Computed values

We ran HSE06 ΔSCF on r2SCAN+rVV10 geometries on a surface O atom (bonded to Si, and to Nb of the adsorbate; 0.2 Å below the adsorbate-free surface's top heavy atom) beside the adsorbed product of the step O-H* + O-NbF4* → (O)2NbF3* + HF (earlier: NbF5 monomer binds at O-H and loses F as HF) on amorphous SiO2 with 4.1 OH per nm² (coverage 0.69 per nm²) (remark: its lab check passed, but had no case like this; one small patch, and a learned potential made the glass; the surface is metastable, as it has a lower form; the product may have lower forms) and found that its BE(O 1s) relative to E_vac of the surface prior to adsorption (single-line experimental calibration) is 538.16 eV and its O 1s binding energy shift relative to the substrate peak is -0.01 eV.